DFT results

formula & space group & case & theory & remark & result \\
\hline
C11b MoSi$_2$ (112)[1$\bar{1}$0] symmetric tilt GB with Ru on Si sites & - & solute coverage 1.22 atoms/nm² & DFT-r2SCAN & - & minimum Ru–Si separation 2.29 Å; minimum Ru–Mo separation 2.62 Å; Bader charge of the Ru solute -0.61 e; extra boundary-normal displacement of the grains compared with the clean boundary (positive = expansion) 0.01 Å \\
Ni(cyclo[CCHCHCHCH]) adsorbed on Al/Ni-terminated NiAl(110) precovered with 3.2 I per nm² & - & supercell area of 0.94 nm² & optB88-vdW//rev-vdW-DF2 & the same calculation in rev-vdW-DF2 missed its lab check on clean surfaces; it binds differently on the clean surface & change in adsorption energy relative to the clean surface (positive = weaker binding) -0.20 eV \\
isolated neutral Fe–La diatomic system & - & zero of energy at infinitely separated atoms, lowest electronic state obtained & scalar-relativistic CCSD(T) & not checked against measurements; less sure, as one determinant describes the pair poorly & interaction energy at a separation of 1.5 Å 7.857 eV; interaction energy at a separation of 1.6 Å 3.321 eV; interaction energy at a separation of 1.8 Å -0.011 eV; interaction energy at a separation of 2 Å -1.492 eV \\
4H-silicon carbide & P6$_3$mc, No. 186 & Si vacancy next to H in an interstitial position (V$_{Si}$–H$_{i}$), 4H polytype, charge -3, on the Si site with 4 C at 1.88 to 1.89 Å, atom: C with 1 H at 1.10 Å and 3 Si at 1.85 to 1.87 Å, 1.1 Å from the defect & DFT-r2SCAN & - & ground-state partial charge on carbon from Bader analysis -2.23 e; change in C Bader charge relative to the perfect crystal 0.50 e \\
m-hafnium oxide & - & As dopant on an O site (As$_{O}$), charge state +1, at the O site coordinated by 3 Hf at 2.04–2.14 Å & DFT-r2SCAN & - & QTAIM charge of a single O atom 3.8 Å away from the defect centre -1.34 e; QTAIM charge of a single O atom 4.0 Å away from the defect centre -1.34 e; QTAIM charge of a single O atom 4.2 Å away from the defect centre -1.33 e; QTAIM charge of a single O atom 4.3 Å away from the defect centre -1.34 e; QTAIM charge of a single O atom 4.5 Å away from the defect centre -1.34 e \\
InGaZnO$_4$ in the amorphous phase & - & O atom (bonded to 1 In, 1 Ga and 1 Zn; 2.42 Å from the defect) at interstitial H (charge -1; as a hydroxyl; nearest metals Zn at 2.6 Å, Zn at 2.7 Å, In at 2.7 Å, In at 2.9 Å and Zn at 3.4 Å) & DFT-r2SCAN & not checked against measurements; a learned potential made the glass; it may ionize in a larger cell; metals trap two of the electrons, and in HSE06 such forms are almost never as stable as charge +1; without the cell's charged background, about 0.2 eV higher per unit of positive charge; with the core hole its sign may differ & initial-state ΔBE(O 1s) vs. the O mean in the defect-free film -0.33 eV; change in the atom's initial-state O 1s binding energy on introducing the defect -0.03 eV \\
reaction RuCp2(g) + 1/2 Si2H6(g) → RuSi(s) + 2 CpH(g) + 1/2 H2(g) & - & - & CCSD(T) with measured sublimation enthalpies and rev-vdW-DF2's formation energy of the solid & - & enthalpy change of the reaction at 298 K -1.07 eV \\
reaction RuO(PhEt)* → Ru(PhEt)* + O* on Ru(10-15) & - & PhEt: ethylbenzene & RPBE//rev-vdW-DF2 & this method puts whole depositions too far uphill & ΔE$_r$ (each adsorbed species calculated separately) -0.63 eV \\
β-Si$_3$N$_4$(0001) (6.0 NH$_2$/nm², 6.0 NH/nm²) & - & surface N atom (bonded to 2 H and 2 Si; donating 2 H bonds to N; 1.4 Å below the adsorbate-free surface's top heavy atom) beside the adsorbed product of the step N-WF5* + NH3 → N-WF4(NH2)* + HF (earlier: WF6 binds at N-H and loses F as HF), areal coverage of 0.67 per square nanometer & r2SCAN on r2SCAN+rVV10 geometries & the product may have lower forms & Bader effective charge of nitrogen in the ground state -1.82 e; Bader charge on core-ionised N, counting the hole's positive charge -1.55 e \\
cubic LiAg$_2$Al & Fm$\bar{3}$m, No. 225 & single-crystalline, (110) top surface, in-plane current with I ⟂ [1$\bar{1}$0], specularity parameter p = 0 at all surfaces & r2SCAN + a Boltzmann size-effect model & not checked against measurements; its bulk resistivity comes from a calculation that missed its lab check & ρ(295 K) of a square wire, w = h = 5 nm 20.8 μΩ-cm; ρ(295 K) of a square wire, w = h = 10 nm 12.9 μΩ-cm; ρ(295 K) of a square wire, w = h = 20 nm 8.78 μΩ-cm \\
amorphous In-Ga-Zn oxide (In:Ga:Zn = 2:1:1) & - & 36 In atoms, defect-free, quenched sample 5 & DFT-r2SCAN & such values missed their lab check, which had only other elements; a learned potential made the glass & overall mean magnitude of the ¹¹⁵In NMR quadrupolar coupling C_Q 200 MHz; average absolute nuclear quadrupole coupling constant (C_Q) of ¹¹⁵In for the 4 sites with 4-fold oxygen coordination 293 MHz; average absolute nuclear quadrupole coupling constant (C_Q) of ¹¹⁵In for the 17 sites with 5-fold oxygen coordination 202 MHz; average absolute nuclear quadrupole coupling constant (C_Q) of ¹¹⁵In for the 15 sites with 6-fold oxygen coordination 173 MHz \\
amorphous oxide with a metal composition of In:Ga:Zn = 2:3:1 & - & O atom (bonded to 1 In and 2 Ga at 1.84 to 2.16 Å), undefected host, quenched structure no. 2 & r2SCAN with semicore states & such values missed their lab check; a learned potential made the glass & C_Q(¹⁷O) 6.36 MHz \\